DFT results

A titanium interstitial in 4H-silicon carbide in P63mc (4H polytype, charge +2, 2 unpaired electrons, no free-carrier scattering, 1e20 defects/cm³) was studied in r2SCAN + T-matrix and Boltzmann transport (remark: this method missed its lab check on dopants that give free carriers; the defect's scattering is probably a little low; leaves out scattering by the defect's spin or reorientation), where its κ_lat perpendicular to c at 300 K equals 227 W m-1 K-1 and its phonon thermal conductivity parallel to the c-axis at T = 300 K equals 191 W m-1 K-1.

P(ads) on the Ru (10-11) facet (1.5 P atoms/nm², most stable site) was studied in rev-vdW-DF2, where its largest host-lattice atomic displacement u_max equals 0.08 Å and its host strain energy E_strain equals 0.14 eV.